| Compound | Case | Method | Remark | Result |
|---|---|---|---|---|
| AbbA BaaB-stacked GaSe-type In2SeTe bilayer, upper layer Te-In-In-Se and lower layer Se-In-In-Te from the bottom | stacking listed bottom to top, anions in uppercase | DFT-LDA | not checked against measurements | interlayer separation measured between the facing planes of atoms 3.172 angstrom; interlayer shear frequency ωS in the rigid-layer model 13.3 cm^-1; rigid-layer compressional mode frequency 24.3 cm^-1 |
| an antiparallel bilayer of CdI2-type ZnBr2 on SnS2 in AbC AcB stacking | sites lettered from the bottom, anions in capitals, strained to a common lattice | r2SCAN+rVV10 | not checked against measurements | interlayer separation measured between the facing planes of atoms 3.199 angstrom; Δφ (electrostatic potential in vacuum, above minus below) 100.9 mV; interlayer shear frequency ωS in the rigid-layer model 15.5 cm^-1; rigid-layer compressional mode frequency 29.8 cm^-1; electron transfer from the bottom layer to the top layer -2.98 ×10¹² cm⁻² |